Computed values

Crystal; Symmetry; Case; Theory; Electron affinity [eV]
trigonal NaTl₂CrCl₆; P3̄m1, no. 164; (101̄0) slab, film thickness 6.0 Å; r2SCAN+rVV10; 4.14